Calculated properties

At the r2SCAN+rVV10 level, tetragonal (P42/nmc) Hf0.5Zr0.5O2 with Sc on 12.5% of the cation sites and compensating vacancies on 3.12% of the O sites (clamped to the polar phase's (111) plane at +2% biaxial strain, in its own lowest orientation, one quasi-random Hf14Zr14Sc4O62 cell) (remark: the tetragonal cell is distorted, and is tetragonal only on average) shows an average bond distance of O to its bonded neighbors of 2.141 Å.